Computed values

## MoN (space group P63/mmc), W substituting for Mo (site 1 of 2), 1 in 16
PET-OMAD-S (machine-learned potential) results
substitution energy: 0.18 eV

## LuH₂ (space group I4/mmm, #139), Y incorporated on the Lu sublattice (YLu), 1-in-8 doping, with -2% equibiaxial strain parallel to (001)
PET-MAD-S 1.6 (machine-learned potential) results
substitution energy: -0.03 eV